DFT results

ZrMnP in #62, (010) facet, 5.4 Å film
functional: PBEsol+DMFT
largest lasting moment of a d shell in the paramagnet: 3.007 μB
largest instantaneous moment of a d shell: 3.277 μB

RuPt₄Pd₃ in #139
functional: HSE06
density of states within about 0.2 eV of the Fermi level: 1.048 states/eV per atom

ZrCrGe in #189, (101̄0) facet, 5.8 Å film
functional: PBEsol
surface energy: 2.50 J/m²

LaFeCN in #129
functional: BLYP
density of states within about 0.2 eV of the Fermi level: 0.386 states/eV per atom

Sc2Zr3N4 in P-3m1, (10-10) surface, 5.6 Å film
functional: PBEsol
density of states within about 0.2 eV of the Fermi level: 0.733 states/eV per atom

HgGeSb₂ in #122, (110) facet, 6.7 Å film
functional: r²SCAN+SOC
remark: doubtful: it includes the strain energy of another functional's geometry
surface energy: 0.43 J/m²

Zn5Te3Se2 in C2
functional: PBEsol
remark: doubtful
mean electronic relative permittivity: 8.554
long-wavelength refractive index (mean over directions): 2.925

B3 zinc(II) oxide
functional: r2SCAN
lattice constant a: 4.563 Å
measured: a = 4.47 Å (zinc-blende)

LaNiBi in #216, (110) facet, 7.0 Å film
functional: r2SCAN
ionization potential: 3.50 eV

ZrNbW₂N₄ in #187, neutral point defect W_Nb, 32-atom cell, from the pure elements
functional: r²SCAN+SOC
remark: doubtful
defect formation energy: 2.74 eV

RbVN₂ in #227
functional: r2SCAN
lattice constant a: 8.241 Å

CaTi₂WO₈ in #12, (100) facet, 7.0 Å film
functional: r2SCAN
ionization potential: 7.51 eV

In₆AlGaSb₈ in #38
functional: r2SCAN
energy of formation: -0.24 eV per atom

InMnI₃ in #12
functional: r2SCAN
remark: not the ground state
hole mass (harmonic mean over directions): 0.559 m_e
largest spin moment on one atom: 4.390 μB

RhGaSe3 in P21/m, sheet, 1 layer
functional: HSE06+D3
cleavage energy: 0.24 J/m²

Y₃ZrAs₄ in #65, point defect Sb_As (next to 4 Y and 2 Zr), 1 in 16
functional: r2SCAN
substitution energy: 1.16 eV